{"compound": "CoV3(PO4)6", "space_group": "P1", "method": "r2SCAN+U", "3d-projected electron count per Co site in the occupied bands": 6.7, "band center ε_3d − E_VBM of occupied Co states [eV]": -4.70, "3d-projected electron count per V site in the occupied bands": 2.8, "band center ε_3d − E_VBM of occupied V states [eV]": -4.41, "3p-projected electron count per P site in the occupied bands": 1.0, "band center ε_3p − E_VBM of occupied P states [eV]": -5.24}
{"compound": "LaC (lanthanum carbide)", "space_group": "C2/m", "method": "r2SCAN", "5d-projected electron count per La site in the occupied bands": 2.1, "mean energy of the filled lanthanum 5d states measured from the Fermi level [eV]": -2.20, "4f-projected electron count per La site in the occupied bands": 0.2, "mean energy of the filled lanthanum 4f states measured from the Fermi level [eV]": -1.83, "2p-projected electron count per C site in the occupied bands": 3.0, "mean energy of the filled carbon 2p states measured from the Fermi level [eV]": -3.90}
{"compound": "CaLaSn6", "space_group": "P4/mmm", "method": "r2SCAN", "5d-projected electron count per La site in the occupied bands": 2.4, "mean energy of the filled lanthanum 5d states measured from the Fermi level [eV]": -2.94, "4f-projected electron count per La site in the occupied bands": 0.2, "mean energy of the filled lanthanum 4f states measured from the Fermi level [eV]": -1.33, "5s-projected electron count per Sn site in the occupied bands": 1.6, "mean energy of the filled tin 5s states measured from the Fermi level [eV]": -7.04}
{"compound": "Li3BaSr2BiSb2", "space_group": "Amm2", "method": "r2SCAN+rVV10", "5s-projected electron count per Sb site in the occupied bands": 1.7, "band center ε_5s − E_VBM of occupied Sb states [eV]": -8.16, "5p-projected electron count per Sb site in the occupied bands": 4.9, "band center ε_5p − E_VBM of occupied Sb states [eV]": -1.29}